{"formula": "trigonal Li2ZrF6(10-10)/tetragonal MgF2(100)", "xc": "r2SCAN+rVV10 with HSE06 band edges", "valence offset (film less substrate) [eV]": -0.214, "conduction offset (film less substrate) [eV]": -0.862}
{"formula": "cubic BeSe(110)/orthorhombic CaPtO3(110)", "xc": "r2SCAN+rVV10 with HSE06 band edges", "valence offset (film less substrate) [eV]": -0.150, "conduction offset (film less substrate) [eV]": 0.0772}
{"formula": "cubic BAs(110)/cubic OsSi(110)", "xc": "r2SCAN+rVV10 with HSE06 band edges", "valence offset (film less substrate) [eV]": -0.706, "conduction offset (film less substrate) [eV]": 0.254}
{"formula": "rhombohedral ZnTiO3(10-14)/monoclinic ZnWO4(110)", "xc": "r2SCAN+rVV10 with HSE06 band edges", "valence offset (film less substrate) [eV]": 0.570, "conduction offset (film less substrate) [eV]": 0.983}
{"formula": "Fm-3m KCl(100) on Immm CsO(010)", "xc": "r2SCAN+rVV10 with HSE06 band edges", "valence offset (film less substrate) [eV]": -3.58, "conduction offset (film less substrate) [eV]": -0.210}
{"formula": "hexagonal AlN(0001)B/trigonal CaMg2N2(0001), lattice match 2", "xc": "r2SCAN+rVV10 with HSE06 band edges", "valence offset (film less substrate) [eV]": -2.22, "conduction offset (film less substrate) [eV]": 0.116}
{"formula": "Fm-3m BaO(100) on Pnma YScO3(001), fit 3", "xc": "r2SCAN+rVV10 with HSE06 band edges", "valence offset (film less substrate) [eV]": 0.786, "conduction offset (film less substrate) [eV]": -2.29}
{"formula": "hexagonal CdS(11-20)/orthorhombic ScAlN2(110) [wurtzite (10-10)]", "xc": "r2SCAN+rVV10 with HSE06 band edges", "valence offset (film less substrate) [eV]": -0.0375, "conduction offset (film less substrate) [eV]": -2.06}
{"formula": "cubic Si(110)/tetragonal SrCu2O2(100)", "xc": "r2SCAN+rVV10 with HSE06 band edges", "valence offset (film less substrate) [eV]": 1.02, "conduction offset (film less substrate) [eV]": -0.958}
{"formula": "tetragonal BaTiO3(100)/cubic CdS(100), lattice match 2", "xc": "r2SCAN+rVV10 with HSE06 band edges", "valence offset (film less substrate) [eV]": -0.734, "conduction offset (film less substrate) [eV]": 0.440}
{"formula": "P63/mmc BN(0001) on R-3m CdCl2(0001)", "xc": "r2SCAN+rVV10 with HSE06 band edges", "valence offset (film less substrate) [eV]": 2.05, "conduction offset (film less substrate) [eV]": 2.71}
{"formula": "I4/mmm K2MgH4(001) on R-3 Zn2SiO4(21-31)", "xc": "r2SCAN+rVV10 with HSE06 band edges", "valence offset (film less substrate) [eV]": 0.834, "conduction offset (film less substrate) [eV]": 0.587}
{"formula": "Cmcm Ta3N5(001) on R3m GeTe(11-20)", "xc": "r2SCAN+rVV10 with HSE06 band edges", "valence offset (film less substrate) [eV]": -1.99, "conduction offset (film less substrate) [eV]": -0.464}
{"formula": "P-3m1 MgCl2(0001) on P63mc GaN(10-10)", "xc": "r2SCAN+rVV10 with HSE06 band edges", "valence offset (film less substrate) [eV]": -2.64, "conduction offset (film less substrate) [eV]": 1.16}
{"formula": "cubic BaTe(100)/cubic Lu2O3(100), lattice match 2", "xc": "r2SCAN+rVV10 with HSE06 band edges", "valence offset (film less substrate) [eV]": 1.79, "conduction offset (film less substrate) [eV]": -1.88}
{"formula": "cubic SrTiO3(100)/orthorhombic Bi2GeO5(100)", "xc": "r2SCAN+rVV10 with HSE06 band edges", "valence offset (film less substrate) [eV]": 0.981, "conduction offset (film less substrate) [eV]": 0.784}
{"formula": "cubic NaCl(110)/monoclinic La2Si2O7(011)", "xc": "r2SCAN+rVV10 with HSE06 band edges", "valence offset (film less substrate) [eV]": -0.856, "conduction offset (film less substrate) [eV]": -1.12}
{"formula": "Pnma SrTa2O6(001) on Fd-3m Si(110)", "xc": "r2SCAN+rVV10 with HSE06 band edges", "valence offset (film less substrate) [eV]": -4.07, "conduction offset (film less substrate) [eV]": -0.386}
{"formula": "TiO2(112) (I4_1/amd)/orthorhombic Ca3Ti2O7(100)", "xc": "r2SCAN+rVV10 with HSE06 band edges", "valence offset (film less substrate) [eV]": 0.591, "conduction offset (film less substrate) [eV]": 0.151}
{"formula": "cubic ScN(100)/tetragonal MgSb2O6(100)", "xc": "r2SCAN+rVV10 with HSE06 band edges", "valence offset (film less substrate) [eV]": 1.72, "conduction offset (film less substrate) [eV]": -0.632}
{"formula": "cubic CaO(100)/monoclinic Zn3Mo2O9(101)", "xc": "r2SCAN+rVV10 with HSE06 band edges", "valence offset (film less substrate) [eV]": 0.711, "conduction offset (film less substrate) [eV]": 1.62}
{"formula": "I41/a CaMoO4(112) on I41/a CaWO4(112), fit 3", "xc": "r2SCAN+rVV10 with HSE06 band edges", "valence offset (film less substrate) [eV]": -0.0990, "conduction offset (film less substrate) [eV]": -0.860}
{"formula": "cubic BaF2(110)/orthorhombic Sc2Se3(001)", "xc": "r2SCAN+rVV10 with HSE06 band edges", "valence offset (film less substrate) [eV]": -4.48, "conduction offset (film less substrate) [eV]": 3.11}
{"formula": "I4/mcm SrS2(001) on C2/m Ga2O3(100)", "xc": "r2SCAN+rVV10 with HSE06 band edges", "valence offset (film less substrate) [eV]": 1.01, "conduction offset (film less substrate) [eV]": -0.778}